* ZnFeSe₂ (space group P4̄m2, no. 115): r²SCAN+rVV10 (remark: not the ground state) total magnetic moment per atom 1.00 μB per atom